Calculated properties

At the r2SCAN on r2SCAN+rVV10 geometries level, an m-ZrO2 (001) slab in vacuum (P21/c, 6 cation layers) (2×1 in-plane supercell, bare slab, 1 Ca replacing Zr plus 1 O vacancy in a 54 Å² cell, dopants in the film's middle layers) (remark: not checked against measurements; the doped film is only metastable) shows a solution energy (taking up rock-salt CaO and giving off monoclinic ZrO2) of 1.091 eV per Ca and a magnitude of the change on doping in the vacuum-level step of 0.44 eV. At the LDA on r2SCAN+rVV10 geometries level, a freestanding (10-10)-oriented film of wurtzite ZnO (P63mc, 6 cation layers thick) (unpassivated slab, 2×1 in-plane supercell, 1 Ca in place of Zn per 34 Å², dopants in the outermost cation plane) (remark: not checked against measurements) shows a solution energy (taking up rock-salt CaO and giving off wurtzite ZnO) of 0.110 eV per Ca and a change on doping in the vacuum-level step (face near the dopants minus far face) of -1.96 eV. According to one-shot HSE06 on r2SCAN+rVV10 orbitals and geometries, a free-standing (100) film of 6 cation layers cut from polar orthorhombic (Pca21) Hf0.5Zr0.5O2 (polar axis c, Hf and Zr in alternate planes, 1×2 cell, bare, doped with 1 Ca for Hf and 1 O vacancy per 51 Å² cell, dopants in the outermost cation layer at the face with the lower vacuum level before doping) (remark: not checked against measurements) has a solution energy (taking up rock-salt CaO and giving off monoclinic HfO2) of -0.162 eV per Ca.